[HSEsol] monoclinic lutetium scandium chloride LuScCl₃ [C2/m, monoclinic]: calculated least direct gap = 1.51 eV, density = 3.99 g/cm³, energy above competing phases = -11 meV/atom
[DFT-PBE] SrP [P-62m]: calculated least direct gap = 1.11 eV
[DFT-HSE06] monoclinic praseodymium copper sulfide PrCuS₂ [P2₁/c, monoclinic] (remark: 4f levels left out): calculated least direct gap = 2.03 eV
[DFT-HSE06] monoclinic Na₄P₂S₇ [Cm, monoclinic]: calculated least direct gap = 3.28 eV
[DFT-PBE] orthorhombic Bi₂SiO₅ [Cmc2₁, orthorhombic]: calculated least direct gap = 2.75 eV
[HSEsol] tetragonal lead copper sulfide PbCu₂S₂ [I4/mmm, tetragonal]: calculated least direct gap = 0.91 eV, density = 7.62 g/cm³, energy above competing phases = 36 meV/atom
[HSEsol] hexagonal cesium cadmium antimonide CsCdSb [P6̄m2, hexagonal]: calculated least direct gap = 0.77 eV, density = 5.18 g/cm³, energy above competing phases = 19 meV/atom
[r²SCAN+U] orthorhombic nickel titanium oxide NiTi₂O₅ [Cmc2₁, orthorhombic]: calculated least direct gap = 2.58 eV
[DFT-HSE06] CdTeO3 [R-3]: calculated least direct gap = 4.26 eV
[DFT-HSE06] rhombohedral LiBe(CO₃)F [R3, rhombohedral]: calculated least direct gap = 8.51 eV
[r²SCAN+U] hexagonal K₄Cr₃Br₇F₆ [P6̄, hexagonal]: calculated least direct gap = 1.82 eV
[HSEsol] Rb2As3 [Fmmm]: calculated least direct gap = 0.87 eV, density = 3.79 g/cm³, energy above competing phases = -6 meV/atom
[DFT-HSE06] tetragonal Na₄SiS₄ [P4̄2₁c, tetragonal]: calculated least direct gap = 3.98 eV
[r²SCANh] tetragonal lithium thallium sulfide LiTlS₂ [I4̄2d, tetragonal]: calculated least direct gap = 2.18 eV, density = 4.85 g/cm³, energy above competing phases = -32 meV/atom
[DFT-r2SCAN] orthorhombic iron technetium oxide FeTc₂O₄ [Imm2, orthorhombic]: calculated least direct gap = 0.17 eV
[DFT-HSE06] monoclinic lithium aluminum sulfide Li₃AlS₃ [C2/m, monoclinic]: calculated least direct gap = 4.85 eV
[DFT-HSE06] NaLu2HF6 [Cm]: calculated least direct gap = 7.51 eV
[DFT-HSE06] orthorhombic LuY₂O₄I [Amm2, orthorhombic]: calculated least direct gap = 5.58 eV, density = 6.47 g/cm³, energy above competing phases = 35 meV/atom
[DFT-PBE] orthorhombic chromium hafnium tantalum oxide CrHfTaO₆ [Fdd2, orthorhombic]: calculated least direct gap = 1.75 eV
[DFT-HSE06] hexagonal Sr₃(BO₃)P [P6₃/mmc, hexagonal]: calculated least direct gap = 3.16 eV
[DFT-HSE06] LiTlSe2 [I-42d]: calculated least direct gap = 1.67 eV
[HSE06+D3] matlockite-type CaIF [P4/nmm, tetragonal]: calculated least direct gap = 5.23 eV, density = 4.49 g/cm³, energy above competing phases = -20 meV/atom
[DFT-HSE06] orthorhombic lithium lutetium oxide LiLu₃O₅ [Cmcm, orthorhombic]: calculated least direct gap = 4.91 eV, density = 9.18 g/cm³, energy above competing phases = 126 meV/atom
[DFT-PBE] trigonal cesium lithium aluminum fluoride Cs₂LiAlF₆ [P3̄m1, trigonal]: calculated least direct gap = 6.83 eV
[rev-vdW-DF2] orthorhombic Sn₂SF₂ [Imm2, orthorhombic]: calculated least direct gap = 1.08 eV
[DFT-HSE06] hexagonal thorium selenide ThSe₂ [P6̄2m, hexagonal]: calculated least direct gap = 0.59 eV
[DFT-HSE06] rhombohedral Tm₆C₂O₅ [R3̄m, rhombohedral] (remark: 4f levels left out): calculated least direct gap = 1.14 eV
[r²SCAN+U] monoclinic iron vanadium oxide Fe₃VO₆ [C2, monoclinic]: calculated least direct gap = 0.89 eV
[HSE06+D3] FeOCl-type TiNI: calculated least direct gap = 0.48 eV, density = 5.31 g/cm³
[DFT-PBE] orthorhombic LaTeCl [Pnma, orthorhombic]: calculated least direct gap = 0.89 eV
[DFT-HSE06] orthorhombic tungsten molybdenum telluride W₂MoTe₆ [Cmcm, orthorhombic]: calculated least direct gap = 1.33 eV
[DFT-PBE] tetragonal potassium silver selenide K₂Ag₄Se₃ [P4̄m2, tetragonal]: calculated least direct gap = 1.92 eV